Formula & Space group & System & Theory & Result \\
\hline
KHfTe$_2$ & #166 & no spin & r²SCAN+rVV10 & atomic volume 30.4 Å3/atom \\
ordered Ba$_{1.5}$Sr$_{0.5}$ZnWO$_6$(01$\bar{1}$8) surface & #160 & - & r²SCAN & E$_{surf}$ 1.01 J/m² \\
CaZnO2 & Pnma & - & Boltzmann equation in r²SCAN & relative coherence contribution to the lattice thermal conductivity at room temperature (BTE, r2SCAN) 14.37 %; max-to-min anisotropy ratio of the phonon thermal conductivity at room temperature from r²SCAN BTE calculations 2.04; lowest directional κ$_L$ at room temperature (r2SCAN) 2.60 W/mK; mean relative phonon linewidth at room temperature (BTE, r2SCAN) 3.87 %; lattice thermal conductivity (κ$_{xx}$ + κ$_{yy}$ + κ$_{zz}$)/3 at room temperature (r2SCAN, BTE) 3.59 W/mK \\
MoO(PO$_4$) & #9 & - & HSE06, on the structure from r²SCAN+U & clamped-ion dielectric permittivity ε(∞) 3.61 \\
stannite Cu2CdSnS4 & I-42m & (001) surface & r²SCAN+rVV10 & E$_{surf}$ 0.48 J/m² \\
lutetium disilicide(061) surface & #63 & - & r²SCAN & E$_{surf}$ 1.08 J/m² \\
chalcopyrite BeSiP$_2$ & - & - & r²SCAN & a-axis lattice thermal conductivity at room temperature (r2SCAN, phonon BTE) 124.01 W/mK; κ$_{lat}$,b (300 K, BTE, r2SCAN) 124.01 W/mK; κ$_L$ along c at room temperature (r2SCAN-BTE) 131.52 W/mK; phonon mean-free-path at a normalised accumulated thermal conductivity of 0.5 at room temperature (Peierls–Boltzmann equation, r²SCAN) 641.1 nm; average lattice thermal conductivity κ$_L$ at room temperature without isotope scattering (Boltzmann transport equation, r2SCAN) 128.82 W/mK; four-phonon contribution to the total scattering rate of heat-carrying phonons at room temperature (r2SCAN) 5.13 % \\
Th$_{3}$BaAs$_{4}$ & R$\bar{3}$m & - & r²SCAN with the coupling to phonons & electronic heat capacity coefficient γ$_{el}$ (r2SCAN functional) 9.94 mJ/(mol K²) \\
Cu$_5$Au$_4$Al(10$\bar{2}$) surface & #2 & - & r²SCAN & work function φ 4.94 eV \\
Al4SnSb2Se & I-42m & - & strained cells' stresses (r²SCAN+rVV10) & longitudinal elastic constant c$_l$ (input to AMSET) 96 GPa \\
EuLu$_2$O$_4$ & #62 & - & r²SCAN & atomic volume 13.8 Å3/atom \\
LaTa$_2$SbO$_9$ & #63 & - & r²SCAN+D4 & formation energy from the elements -2.90 eV/atom \\